Simulation summary

AgSiTe$_2$ (space group P2$_1$/c, no. 14) | r2SCAN+rVV10 | ρ$_{calc}$ 5.28 g cm⁻³ | energy relative to competing phases 3 meV atom⁻¹ | crystal binding energy relative to isolated atoms 3.34 eV/atom
CaPm2TlN (space group P4/mmm, no. 123) | r2SCAN+rVV10 | formation enthalpy -1.02 eV/atom